First-principles data

## LiF (Fm-3m), O at the F position, 1 out of 27
r2SCAN meta-GGA results
a-axis lattice constant: 3.997 Å
doped-site bond distance d_avg, averaged over the 6 nearest neighbours: 2.023 Å
per-atom volume change ΔV/V_0: 0.497 %

## LiScS2 (R-3m), (11-20) surface, 5.5 Å film
DFT (PBE) results
average distance from each atom to its closest neighbor: 2.476 Å
extent of the slab's atomic coordinates along the surface normal: 3.805 Å
smallest interatomic separation: 2.436 Å

## HfSi2, (001) film, about 9 Å thick, with Ti for the outermost Hf
DFT (PBEsol) results
work function: 4.62 eV

## HfVN2 (P-6m2)
DFT (PBE) results
a-axis lattice constant: 2.969 Å
unit-cell parameter c: 5.361 Å
density: 10.45 g/cc
average distance from each atom to its closest neighbor: 2.147 Å
smallest interatomic separation: 2.116 Å

## NaCl-type YSb
r2SCAN meta-GGA results
longitudinal sound speed in the polycrystalline material: 4.487 km s⁻¹
transverse sound velocity v_t of the polycrystalline aggregate: 2.631 km s⁻¹
Debye temperature from elastic constants: 279.8 K

## wurtzite BN(11-20) surface, 6.4 Å thick film
HSE06@PBE results
computed band gap: 5.06 eV
lab value: bulk BN (phase not stated): band gap = 6.4 eV (300 K, indirect)

## ordered Hf0.2Zr0.4Ti0.4N(1 1 0) surface (I4/mmm), 4.5 Å thick film
PET-MAD-S 1.6 (machine-learned potential) results
γ_surf: 1.52 J m-2

## InP (I-4m2), Zn substituting for In, under +2% of biaxial strain in the (001) plane, 1 in 16
MACE-MPA-0+D3(BJ) (machine-learned potential) results
substitutional energy: 0.02 eV

## ordered Zr0.25Ti0.75Si2 (Amm2), neutral Si vacancy (next to 2 Si, 4 Ti and 2 Zr), 36-atom supercell, elemental reference states
DFT (PBEsol) results
ΔE_f: 1.30 eV

## Ca2N, (11-20) film, approximately 9 Å thick, with Mg on the outermost Ca sites
DFT (PBE) results
remark: doubtful: the cell isn't fully relaxed
density of states within about 0.2 eV of the Fermi energy: 0.376 states/eV per atom

## Al3P2As (P3m1), Ti at the Al position (next to 4 P), 1 out of 12
HSE06 hybrid DFT results
computed largest energy gap near the Fermi level: 0.984 eV
computed energy gap between occupied and unoccupied states: 0.000 eV
net μ_spin per cell: 1 μB
maximum local spin moment: 0.813 μB

## thortveitite (Sc2Si2O7) (C2/m), (110) surface, 10.2 Å film
DFT (PBE) results
average distance from each atom to its closest neighbor: 1.721 Å
extent of the slab's atomic coordinates along the surface normal: 9.326 Å
smallest interatomic separation: 1.622 Å

## CuGaS2 (R-3m), Sn at the Ga position, 1 out of 7
r2SCAN meta-GGA results
density of states within about 0.4 eV of the Fermi energy: 0.287 states/eV per atom

## β-NaAlO2(0 1 0) surface, 7.1 Å thick film
PET-OMat-S (machine-learned potential) results
γ_surf: 1.38 J m-2

## ordered Hf0.5Zr0.5O2 (Cmmm), neutral Hf vacancy, cell size N_atoms = 24
DFT (PBE) results
remark: doubtful
net μ_spin per cell: 3.933 μB

## Hf3VSe8 (C2/m)
PBE+rVV10L results
remark: doubtful
density of states within about 0.4 eV of the Fermi energy: 0.452 states/eV per atom

## ordered Sn0.25Si0.75(11-20) surface (R3m), H-terminated 10.2 Å slab
MACE-MPA-0 (machine-learned potential) results
surface energy referenced to the bulk and molecular H2: 0.058 J m-2

## zinc blende BAs(1 1 0) surface, 15.3 Å thick film
DFT-LDA results
remark: doubtful: it includes the strain energy of another functional's geometry
γ_surf: 1.82 J m-2

## Ga5InP5As (P1)
DFT (PBEsol) results
a-axis lattice constant: 3.903 Å
lattice parameter b: 6.890 Å
unit-cell parameter c: 10.35 Å
density: 4.464 g/cc
average distance from each atom to its closest neighbor: 2.323 Å
mean interatomic distance between indium and its 4 nearest neighbouring atoms: 2.532 Å

## ordered Rb0.25Na0.75LiO (Pm)
DFT (PBEsol) results
m_e*: 0.43 m_0

## Cd3S2Se (P-3m1), N at the S position, 1 out of 8
DFT (PBEsol) results
substitutional energy: 3.58 eV

## SiO2(1 0 0) surface (Pna2_1), 12.7 Å thick film
DFT (PBEsol) results
average distance from each atom to its closest neighbor: 1.588 Å
extent of the slab's atomic coordinates along the surface normal: 11.61 Å
smallest interatomic separation: 1.527 Å

## rock salt AlAs
DFT (PBEsol) results
a-axis lattice constant: 5.252 Å

## PdNi2 (P-3m1), (10-10) surface, 11.4 Å film
DFT (PBE) results
γ_surf: 1.70 J m-2

## TaAg3 (Pm-3m)
EAM (force field) results
volume: 17.1 Å³/atom

## ordered InSe0.5S0.5 (R3m)
PBE+D3(BJ) results
remark: without LO-TO splitting
top zone-centre optical mode: 261 cm-1

## Mg2GeSiN4 (Pc)
DFT (PBEsol) results
volume: 11.2 Å³/atom

## Cr2Tl(1 0 0) surface (I4/mmm), 4.5 Å thick film
DFT (PBEsol) results
remark: doubtful
average distance from each atom to its closest neighbor: 2.343 Å
extent of the slab's atomic coordinates along the surface normal: 4.612 Å
smallest interatomic separation: 1.948 Å

## MoSSe (Pm), sheet, 2L
PBE+D3(BJ) results
remark: doubtful
m_e*: 0.68 m_0

## SrLaCuO4(1 0 0) surface (I4mm), 3.8 Å thick film
r2SCAN meta-GGA results
E_vac − E_CBM: 4.26 eV

## alpha-Ga2O3 (R-3c)
r2SCAN+D4 results
remark: doubtful: it includes the strain energy of another functional's geometry
E_f: -2.11 eV/atom
lab value: Ga2O3 (C2/m): formation enthalpy = -1089.8 kJ/mol (298 K)

## Ge7Si5 (Cm), P substituting for Si (site 1 of 5), 10% P
DFT-LDA results
computed energy gap between occupied and unoccupied states: 0.000 eV